Simulation summary

RbNa<sub>2</sub>NpCl<sub>6</sub> (space group R3) by HSE → calculated least direct gap 3.85 eV
NaRuO(AsO<sub>4</sub>) (space group C2/c) by HSE → calculated least direct gap 2.20 eV
C<sub>15</sub>H<sub>16</sub>ClN<sub>3</sub>O<sub>4</sub> (space group P-1) by r²SCAN+rVV10 → calculated least direct gap 2.81 eV
FeAlIrO<sub>6</sub> (space group P-31c) by HSE → calculated least direct gap 1.28 eV
C13H19ClO3 (space group P21) by HSE → calculated least direct gap 4.94 eV, calculated band gap with spin-orbit coupling 4.89 eV
LaMoN<sub>3</sub> (space group Ama2) by HSE → calculated least direct gap 1.91 eV, calculated band gap with spin-orbit coupling 1.83 eV
C<sub>20</sub>H<sub>28</sub>N<sub>4</sub>NiO<sub>14</sub> (space group P-1) by HSE → calculated least direct gap 4.25 eV
monoclinic NaRhF₆ (space group C2/m) by HSE → calculated least direct gap 1.95 eV
NaLi<sub>2</sub>BeF<sub>6</sub> (space group C2/c) by HSE → calculated least direct gap 4.02 eV
CdZnO<sub>2</sub> (space group I-42d) by r²SCAN → calculated least direct gap 0.35 eV
CsLiCdF<sub>4</sub> (space group P2<sub>1</sub>/m) by HSE → calculated least direct gap 6.56 eV, calculated band gap with spin-orbit coupling 6.55 eV
K2Hg2NiBr8 (space group P-1) by HSE → calculated least direct gap 2.63 eV, calculated band gap with spin-orbit coupling 2.62 eV
Li<sub>2</sub>Sc<sub>2</sub>HfS<sub>6</sub> (space group C2/m) by HSE → calculated least direct gap 2.92 eV, calculated band gap with spin-orbit coupling 2.30 eV, calculated least direct gap with spin-orbit coupling 2.91 eV
Mn(NH3)2Br2 (space group C2/m) by HSE → calculated least direct gap 4.73 eV
CsNaFe2I8 (space group P-3) by r²SCAN+U+rVV10 → calculated least direct gap 1.63 eV, calculated band gap with spin-orbit coupling 1.42 eV
Mn2PtS6 (space group C2/m) by HSE → calculated least direct gap 1.21 eV, calculated band gap with spin-orbit coupling 1.07 eV
tetragonal Ba₂HoCu₃O₆ (space group P4/mmm) by r²SCAN+U (remark: 4f levels left out) → calculated least direct gap 1.52 eV
monoclinic C₃H₂AgN₃O₂ (space group P2₁/c) by r²SCAN+rVV10 → calculated least direct gap 1.53 eV
C<sub>15</sub>H<sub>15</sub>NO<sub>2</sub> (space group P-1) by HSE → calculated least direct gap 2.39 eV, calculated band gap with spin-orbit coupling 2.35 eV
C<sub>6</sub>H<sub>6</sub>Br<sub>2</sub> (space group P3<sub>2</sub>21) by r²SCAN+rVV10 → calculated least direct gap 2.26 eV
Bi<sub>2</sub>NiGaO<sub>6</sub> (space group R3) by HSE → calculated least direct gap 1.28 eV, calculated band gap with spin-orbit coupling 1.02 eV
KAlSn<sub>2</sub>F<sub>8</sub> (space group P-1) by HSE → calculated least direct gap 5.20 eV, calculated band gap with spin-orbit coupling 4.98 eV, calculated least direct gap with spin-orbit coupling 5.18 eV
PbBeCrF<sub>6</sub> (space group P1) by HSE → calculated least direct gap 3.94 eV, calculated band gap with spin-orbit coupling 3.57 eV
Fe(CF<sub>3</sub>SO<sub>3</sub>)<sub>2</sub>·6H<sub>2</sub>O (space group P-1) by HSE → calculated least direct gap 4.44 eV